Calculated properties

- AgBiSBr2 (space group Cmcm): r2SCAN calculated density 6.372 g/cm³, mean nearest-neighbor separation 2.729 Å, lattice parameter a 4.080 Å, b lattice parameter 14.20 Å, unit-cell edge length c 9.154 Å, ⟨dNN⟩ (Br site, 10-fold coordination) 3.387 Å